DFT results

- methyl-functionalized amorphous SiO₂ (model of SiOCH) with 2.8 Si-CH₃/nm² and 1.4 OH/nm², bis(cyclopentadienyl)ruthenium adsorbed on a full inhibitor layer of bis(dimethylamino)dimethylsilane (bound by SiMe2(NMe2)2 + H* → SiC4H12N* + C2H7N; 0.7 per nm²), 1.45 nm² cell: transition-state theory on ωB97M-V//r2SCAN+rVV10 (remark: not checked against measurements; one patch of a glass that a learned potential made; the slab may have a lower form; with estimated vibrations) Arrhenius activation energy E_a,des for desorption of the intact molecule, T = 250 °C 0.58 eV, log10 of the molecular desorption rate constant in s⁻¹ at 150 °C 9.3, log10 of the molecular desorption rate constant in s⁻¹ at 250 °C 10.7, log10 of the molecular desorption rate constant in s⁻¹ at 350 °C 11.6